Simulation summary

Within PBEsol ΔSCF on r²SCAN geometries, a defect pair of C on the O site and Si on the Hf site in monoclinic HfO2 in P21/c, no. 14 (charge +2, on the O site with 3 Hf at 2.04 to 2.14 Å, atom: Hf with 6 O at 2.04 to 2.27 Å and 1 C at 2.41 Å, 2.2 Å from the defect) (remark: such values missed their lab check, which had only other elements; the frozen core may make Hf's shifts 10 to 20% too large) is found to have a Hf 4f binding energy shift with respect to the pristine bulk of 0.08 eV.